Compound, Symmetry, Method, Shortest Al-Pt interatomic distance [Å], d_min(Pt-Pt) [Å]
Pt3Al, P4/mbm, rev-vdW-DF2, 2.551, 2.754